Compound	Symmetry	Functional	Result
hexagonal Gd2Zn6Ge3	P-62m	DFT (r2SCAN)	unscreened plasma energy of free electrons 1.90 eV; least unscreened plasma energy over polarisations 1.76 eV; lowest plasmon 14.33 eV; sunlight absorbed by an opaque piece 43 %; daylight through a 10 nm film 11 %; width of hyperbolic range 0.00 eV
tetragonal LaCu4P3	P4/nmm	DFT (r2SCAN)	unscreened plasma energy of free electrons 3.05 eV; least unscreened plasma energy over polarisations 2.64 eV; lowest plasmon 16.36 eV; sunlight absorbed by an opaque piece 53 %; daylight through a 10 nm film 20 %; width of hyperbolic range 0.00 eV
orthorhombic Y4GeCSb	Cmcm	DFT (r2SCAN)	unscreened plasma energy of free electrons 2.39 eV; least unscreened plasma energy over polarisations 2.33 eV; lowest plasmon 14.48 eV; sunlight absorbed by an opaque piece 58 %; daylight through a 10 nm film 34 %; width of hyperbolic range 0.00 eV
orthorhombic Pd6Au5Sn	Immm	DFT (r2SCAN)	unscreened plasma energy of free electrons 5.55 eV; least unscreened plasma energy over polarisations 5.26 eV; plasmonic quality −ε1/ε2 at 633 nm 0.53; sunlight absorbed by an opaque piece 35 %; daylight through a 10 nm film 28 %; width of hyperbolic range 0.00 eV